Computed values

HSE06 at r2SCAN's lattice predicts that F on N's site next to Sc on Ga's site in wurtzite GaN in P63mc (charge +2, Cs symmetry) has a d(F–Sc) at the defect of 2.080 Å.